Computed values

| Compound | System | Functional | Remark | Result |
|---|---|---|---|---|
| amorphous In-Ga-Zn oxide (In:Ga:Zn = 1:2:1) | Ga atom (bonded to 5 O at 1.86 to 2.03 Å), defect-free, quenched sample 7 | HSE06 on r²SCAN geometries | such values missed their lab check; a learned potential made the glass | gallium-71 quadrupolar coupling C_Q -15.5 MHz |
| amorphous indium gallium zinc oxide with an atomic ratio of In:Ga:Zn = 1:4:1 | Ga atom (bonded to 5 O; 2.70 Å from the defect) at an O vacancy holding two H (charge +2; as one H on metal and a hydroxyl; the missing O was bonded to 3 Ga; nearest metals Ga at 1.5 Å, Zn at 2.9 Å, Ga at 3.0 Å, Ga at 3.0 Å and Ga at 3.0 Å) | DFT-r2SCAN | such values missed their lab check; a learned potential made the glass; includes a lasting rearrangement of the glass | gallium-71 quadrupolar coupling C_Q -9.1 MHz; EFG asymmetry parameter η 0.38 |
| amorphous Ga-Zn-O with Ga:Zn = 2:1 | Ga atom (bonded to 5 O; 3.67 Å from the defect) at an O vacancy holding one H (charge -1; as H on metal; the missing O was bonded to 3 Ga; nearest metals Ga at 1.5 Å, Ga at 1.7 Å, Ga at 2.1 Å, Zn at 3.6 Å and Ga at 3.6 Å) | DFT-r2SCAN | such values missed their lab check; a learned potential made the glass; metals trap two of the electrons | gallium-71 quadrupolar coupling C_Q -19.6 MHz; EFG asymmetry parameter η 0.33 |
| amorphous In-Ga-O with In:Ga = 1:2 | Ga atom (bonded to 4 O at 1.79 to 1.91 Å), defect-free, quenched sample 3 | DFT-r2SCAN | such values missed their lab check; a learned potential made the glass | gallium-71 quadrupolar coupling C_Q -18.3 MHz; EFG asymmetry parameter η 0.30 |
| amorphous In-Ga-Zn oxide (In:Ga:Zn = 2:3:1) | Ga atom (bonded to 5 O; 2.43 Å from the defect) at interstitial H (charge -1; as a hydroxyl; nearest metals Ga at 2.3 Å, Ga at 2.4 Å, In at 2.7 Å, In at 2.8 Å and In at 3.0 Å) | LAK on r²SCAN geometries | such values missed their lab check; a learned potential made the glass; metals trap two of the electrons, and in HSE06 such forms are almost never as stable as charge +1; includes a lasting rearrangement of the glass | gallium-71 quadrupolar coupling C_Q -17.5 MHz |
| amorphous In-Ga-O with In:Ga = 1:5 | Ga atom (bonded to 4 O; 3.44 Å from the defect) (the higher in coupling of 2 such) at an O vacancy with one H 2.2 Å away (charge -1; as H on metal; the missing O was bonded to 3 Ga; the metals nearest to the vacant site are Ga at 1.5 Å, Ga at 1.6 Å, Ga at 2.2 Å, In at 3.2 Å and Ga at 3.4 Å) | HSE06 on r²SCAN geometries | such values missed their lab check; a learned potential made the glass; metals trap two of the electrons, and in HSE06 such forms are almost never as stable as charge +1 | gallium-71 quadrupolar coupling C_Q 11.5 MHz |
| amorphous Ga-Zn-O with Ga:Zn = 5:1 | Ga atom (bonded to 4 O at 1.78 to 1.90 Å), defect-free, quenched sample 5 | DFT-r2SCAN | such values missed their lab check; a learned potential made the glass | gallium-71 quadrupolar coupling C_Q -15.5 MHz; EFG asymmetry parameter η 0.42 |
| amorphous indium gallium zinc oxide with an atomic ratio of In:Ga:Zn = 3:2:1 | Ga atom (bonded to 4 O at 1.83 to 1.89 Å) (the higher in coupling of 2 such), defect-free, quenched sample 7 | DFT-r2SCAN | such values missed their lab check; a learned potential made the glass | gallium-71 quadrupolar coupling C_Q 16.1 MHz; EFG asymmetry parameter η 0.81 |
| amorphous indium gallium zinc oxide with an atomic ratio of In:Ga:Zn = 1:1:2 | Ga atom (with a share of the trapped electrons; neighbours O at 1.84, 1.89 and 1.93 Å; nearest metal Ga at 2.44 Å; 1.74 Å from the defect) at an O vacancy holding one H (charge -1; as H on metal; the missing O was bonded to 2 Ga and 1 Zn; nearest metals Ga at 1.5 Å, Ga at 1.7 Å, Zn at 2.1 Å, Zn at 3.2 Å and Zn at 3.4 Å) | DFT-r2SCAN | such values missed their lab check; a learned potential made the glass; metals trap two of the electrons, and in HSE06 such forms are almost never as stable as charge +1; the sign means little, as η is near 1 | gallium-71 quadrupolar coupling C_Q 15.1 MHz; EFG asymmetry parameter η 0.85 |
| amorphous Ga-Zn-O with Ga:Zn = 1:5 | Ga atom (bonded to 4 O; 2.43 Å from the defect) at interstitial H (charge -1; as a hydroxyl; nearest metals Ga at 2.4 Å, Zn at 2.6 Å, Zn at 2.7 Å, Zn at 2.8 Å and Zn at 2.8 Å) | HSE06 on r²SCAN geometries | such values missed their lab check; a learned potential made the glass; metals trap two of the electrons, and in HSE06 such forms are almost never as stable as charge +1; includes a lasting rearrangement of the glass | gallium-71 quadrupolar coupling C_Q -22.7 MHz |
| Ga2O3 with an amorphous structure | Ga atom (bonded to 5 O; 3.57 Å from the defect) at interstitial H (charge +1; as a hydroxyl; nearest metals Ga at 2.4 Å, Ga at 2.4 Å, Ga at 2.6 Å, Ga at 2.7 Å and Ga at 3.4 Å) | LAK on r²SCAN geometries | such values missed their lab check; a learned potential made the glass; the sign means little, as η is near 1 | gallium-71 quadrupolar coupling C_Q 8.8 MHz |
| amorphous In-Ga-O with In:Ga = 1:1 | Ga atom (bonded to 4 O; 3.56 Å from the defect) at an O vacancy (charge +2; the missing O was bonded to 4 In; nearest metals In at 2.1 Å, In at 2.2 Å, In at 2.2 Å, In at 2.2 Å and Ga at 3.4 Å) | LAK on r²SCAN geometries | such values missed their lab check; a learned potential made the glass | gallium-71 quadrupolar coupling C_Q 29.7 MHz |
| amorphous indium gallium zinc oxide with an atomic ratio of In:Ga:Zn = 2:1:1 | Ga atom (bonded to 4 O; 3.46 Å from the defect) at an O vacancy (charge +2; the missing O was bonded to 3 In and 1 Zn; nearest metals In at 2.2 Å, In at 2.4 Å, In at 2.4 Å, Zn at 2.9 Å and Ga at 3.5 Å) | HSE06 on r²SCAN geometries | such values missed their lab check; a learned potential made the glass; includes a lasting rearrangement of the glass | gallium-71 quadrupolar coupling C_Q 18.9 MHz |
| low-density a-InGaZnO4 (ρ = 5.53 g/cm³) | Ga atom (bonded to 4 O; 2.80 Å from the defect) at interstitial H (charge +1; as a hydroxyl; nearest metals Zn at 2.4 Å, Ga at 2.7 Å, Zn at 2.8 Å, Ga at 2.8 Å and Zn at 2.9 Å) | LAK on r²SCAN geometries | such values missed their lab check; a learned potential made the glass; the sign means little, as η is near 1 | gallium-71 quadrupolar coupling C_Q 15.3 MHz |
| amorphous indium gallium zinc oxide with an atomic ratio of In:Ga:Zn = 5:1:6 | Ga atom (bonded to 4 O; 2.38 Å from the defect) at interstitial H (charge -1; as a hydroxyl; nearest metals Ga at 2.4 Å, In at 2.5 Å, Ga at 2.5 Å, Zn at 2.6 Å and Zn at 2.6 Å) | HSE06 on r²SCAN geometries | such values missed their lab check; a learned potential made the glass; it may ionize in a larger cell; metals trap two of the electrons, and in HSE06 such forms are almost never as stable as charge +1; includes a lasting rearrangement of the glass | gallium-71 quadrupolar coupling C_Q 15.5 MHz |
| amorphous indium gallium zinc oxide with an atomic ratio of In:Ga:Zn = 2:1:3 | Ga atom (bonded to 4 O; 2.75 Å from the defect) at an O vacancy holding two H (charge 0; as two H on metals; the missing O was bonded to 3 In and 1 Zn; nearest metals In at 2.0 Å, In at 2.1 Å, Zn at 2.5 Å, In at 2.6 Å and Zn at 3.2 Å) | HSE06 on r²SCAN geometries | such values missed their lab check; a learned potential made the glass | gallium-71 quadrupolar coupling C_Q 17.8 MHz |
| amorphous Ga-Zn oxide (Ga:Zn = 1:2) | Ga atom (with a share of the trapped electrons; neighbours O at 1.90, 1.90, 2.08 and 2.12 Å; nearest metal Zn at 2.85 Å; 1.8 Å from the defect) at an O vacancy (charge 0; the missing O was bonded to 1 Ga and 3 Zn; nearest metals Zn at 1.6 Å, Zn at 1.7 Å, Ga at 1.8 Å, Zn at 2.3 Å and Zn at 3.5 Å) | LAK on r²SCAN geometries | such values missed their lab check; a learned potential made the glass; the sign means little, as η is near 1 | gallium-71 quadrupolar coupling C_Q 8.3 MHz; EFG asymmetry parameter η 0.76 |
| amorphous indium gallium zinc oxide with an atomic ratio of In:Ga:Zn = 1:3:6 | Ga atom (bonded to 4 O at 1.79 to 1.89 Å), defect-free, quenched sample 5 | DFT-r2SCAN | such values missed their lab check; a learned potential made the glass; the sign means little, as η is near 1 | gallium-71 quadrupolar coupling C_Q -20.4 MHz; EFG asymmetry parameter η 0.94 |
| amorphous In-Ga-O with In:Ga = 2:1 | Ga atom (bonded to 6 O at 1.93 to 2.30 Å), defect-free, quenched sample 8 | DFT-r2SCAN | such values missed their lab check; a learned potential made the glass | gallium-71 quadrupolar coupling C_Q 20.8 MHz; EFG asymmetry parameter η 0.40 |